Computed values

HSE06 on r2SCAN geometries run on reduced-density amorphous InGaZnO4 (ρ = 4.75 g cm⁻³), O atom (bonded to 1 In, 1 Ga and 1 Zn at 1.81 to 2.07 Å), defect-free quenched configuration #8 (remark: such values missed their lab check; a learned potential made the glass) finished: electric quadrupole coupling constant C_Q of the O-17 nucleus = 5.36 MHz